DFT results

compound & case & theory & shortest bond from adsorbate Si to surface Cu [Å] \\
\hline
SiF2/Cu(111), clean surface & molecular adsorbate, areal density 1.14 nm⁻² & rev-vdW-DF2 & 2.29 \\